Calculated properties

crystal, space group, case, method, DFT formation energy E_form (BEEF-vdW) [eV atom⁻¹], BEEF-vdW ensemble standard deviation of the formation energy [eV atom⁻¹], uncertainty in the energy above the competing-phase mixture [meV atom⁻¹], fraction of the ensemble in which it is lower in energy than the mixture of competing phases [%]
ZrVN, "P4/nmm, tetragonal", compare: mixture, BEEF-vdW, -1.150, 0.158, 17, 98
FeCoSi, "Pnma, orthorhombic", compare: mixture, BEEF-vdW, -0.330, 0.140, 12, 0.00
ZrNiSb, Pnma, compare: mixture, BEEF-vdW, -0.600, 0.169, 94, 45